r²SCAN + spin-orbit coupling gives monoclinic C₁₄H₁₀ClN₃Pd in #15 a valence-band spin splitting Δv of 0.00 meV, a VB spin-splitting coefficient α of 0.00 eV Å, a conduction-band spin splitting of 0.00 meV and a CB spin-splitting coefficient α of 0.00 eV Å.
r²SCAN + spin-orbit coupling gives trigonal Fr₂PoO₃ in #147 a valence-band spin splitting Δv of 0.00 meV, a VB spin-splitting coefficient α of 0.00 eV Å, a conduction-band spin splitting of 0.00 meV and a CB spin-splitting coefficient α of 0.00 eV Å.
r²SCAN + spin-orbit coupling gives trigonal La₂SiBr₂ in #164 a valence-band spin splitting Δv of 0.00 meV, a VB spin-splitting coefficient α of 0.00 eV Å, a conduction-band spin splitting of 0.00 meV and a CB spin-splitting coefficient α of 0.00 eV Å.
r²SCAN + spin-orbit coupling predicts that triclinic Cd(CH₄N₂S)₂(SCN)₂ in #2 has a valence-band spin splitting Δv of 0.00 meV, a VB spin-splitting coefficient α of 0.00 eV Å, a conduction-band spin splitting of 0.00 meV and a CB spin-splitting coefficient α of 0.00 eV Å.
r²SCAN + spin-orbit coupling predicts that orthorhombic Li₄IBr₂Cl in #31 has a valence-band spin splitting Δv of 0.00 meV and a conduction-band spin splitting of 0.00 meV.
r²SCAN + spin-orbit coupling predicts that (C10H6)(C8H4N2) in P-1 has a valence-band spin splitting Δv of 0.00 meV, a VB spin-splitting coefficient α of 0.00 eV Å, a conduction-band spin splitting of 0.00 meV and a CB spin-splitting coefficient α of 0.00 eV Å.
r²SCAN + spin-orbit coupling predicts that CaPdO3 in P6322 has a valence-band spin splitting Δv of 89 meV, a VB spin-splitting coefficient α of 0.46 eV Å and a conduction-band spin splitting of 7 meV.
r²SCAN + spin-orbit coupling predicts that cubic GaTaF₆ in #225 has a valence-band spin splitting Δv of 0.00 meV, a VB spin-splitting coefficient α of 0.00 eV Å, a split-off gap in the conduction band of 0.46 eV, a conduction-band spin splitting of 0.00 meV and a CB spin-splitting coefficient α of 0.00 eV Å.
r²SCAN + spin-orbit coupling gives orthorhombic CsK₂Sn₂Cl₇ in #44 a valence-band spin splitting Δv of 4 meV, a conduction-band spin splitting of 75 meV and a CB spin-splitting coefficient α of 1.3 eV Å.
r²SCAN + spin-orbit coupling predicts that rhombohedral PaOTeBr in #160 has a valence-band spin splitting Δv of 0.00 meV and a conduction-band spin splitting of 310 meV.
r²SCAN + spin-orbit coupling predicts that orthorhombic KBe₂PH₂ in #63 has a valence-band spin splitting Δv of 0.00 meV, a VB spin-splitting coefficient α of 0.00 eV Å, a conduction-band spin splitting of 0.00 meV and a CB spin-splitting coefficient α of 0.00 eV Å.
r²SCAN + spin-orbit coupling gives tetragonal K₂TeCl₄ in #139 a valence-band spin splitting Δv of 0.00 meV, a VB spin-splitting coefficient α of 0.00 eV Å, a conduction-band spin splitting of 0.00 meV and a CB spin-splitting coefficient α of 0.00 eV Å.
r²SCAN + spin-orbit coupling predicts that monoclinic Cs₂Pt(CN)₄Cl₂ in #15 has a valence-band spin splitting Δv of 0.00 meV, a VB spin-splitting coefficient α of 0.00 eV Å, a conduction-band spin splitting of 0.00 meV and a CB spin-splitting coefficient α of 0.00 eV Å.
r²SCAN + spin-orbit coupling gives monoclinic Rb₂Na₂GeS₄ in #15 a valence-band spin splitting Δv of 0.00 meV, a VB spin-splitting coefficient α of 0.00 eV Å, a conduction-band spin splitting of 0.00 meV and a CB spin-splitting coefficient α of 0.00 eV Å.
r²SCAN + spin-orbit coupling predicts that La3ONS2 in C2/m has a valence-band spin splitting Δv of 0.00 meV, a VB spin-splitting coefficient α of 0.00 eV Å, a conduction-band spin splitting of 0.00 meV and a CB spin-splitting coefficient α of 0.00 eV Å.
r²SCAN + spin-orbit coupling gives monoclinic Hg₂VO₃(PO₄) in #8 a valence-band spin splitting Δv of 4 meV, a VB spin-splitting coefficient α of 0.16 eV Å and a conduction-band spin splitting of 0.00 meV.
r²SCAN + spin-orbit coupling predicts that triclinic PbCu(HF₂)F₄ in #2 has a valence-band spin splitting Δv of 0.00 meV, a VB spin-splitting coefficient α of 0.00 eV Å, a conduction-band spin splitting of 0.00 meV and a CB spin-splitting coefficient α of 0.00 eV Å.
r²SCAN + spin-orbit coupling gives monoclinic Cs₄B₂O₅ in #8 a valence-band spin splitting Δv of 0.00 meV and a conduction-band spin splitting of 0.00 meV.
r²SCAN + spin-orbit coupling predicts that rhombohedral Sr₂Mg(BO₃)₂ in #166 has a valence-band spin splitting Δv of 0.00 meV, a VB spin-splitting coefficient α of 0.00 eV Å, a conduction-band spin splitting of 0.00 meV and a CB spin-splitting coefficient α of 0.00 eV Å.
r²SCAN + spin-orbit coupling predicts that NaAgSr2Cl6 in R3 has a valence-band spin splitting Δv of 13 meV and a conduction-band spin splitting of 0.00 meV.
r²SCAN + spin-orbit coupling gives triclinic Cs₄PdGe₂O₇ in #2 a valence-band spin splitting Δv of 0.00 meV, a VB spin-splitting coefficient α of 0.00 eV Å, a conduction-band spin splitting of 0.00 meV and a CB spin-splitting coefficient α of 0.00 eV Å.
r²SCAN + spin-orbit coupling predicts that triclinic C₁₂H₁₆Cl₄N₂O₆Pt in #2 has a valence-band spin splitting Δv of 0.00 meV, a VB spin-splitting coefficient α of 0.00 eV Å, a conduction-band spin splitting of 0.00 meV and a CB spin-splitting coefficient α of 0.00 eV Å.
r²SCAN + spin-orbit coupling gives monoclinic Sn₄O(PO₄)₂ in #14 a valence-band spin splitting Δv of 0.00 meV, a VB spin-splitting coefficient α of 0.00 eV Å, a conduction-band spin splitting of 0.00 meV and a CB spin-splitting coefficient α of 0.00 eV Å.
r²SCAN + spin-orbit coupling gives rhombohedral Ba₃P₂S₈ in #166 a valence-band spin splitting Δv of 0.00 meV, a VB spin-splitting coefficient α of 0.00 eV Å, a conduction-band spin splitting of 0.00 meV and a CB spin-splitting coefficient α of 0.00 eV Å.